DFT results

[r2SCAN meta-GGA] monoclinic ZrO2, C interstitial, charge +4, atom: Zr with 7 O at 2.00 to 2.54 Å and 1 C at 2.76 Å, 2.8 Å from the defect: net Bader charge on Zr in the ground state = 2.64 e, defect-induced change in the Bader charge on zirconium = -0.02 e